r2SCAN predicts that ZrIr$_2$Si$_2$ (space group P4/nmm, tetragonal) has a cell volume per atom of 15.7 Å³ per atom.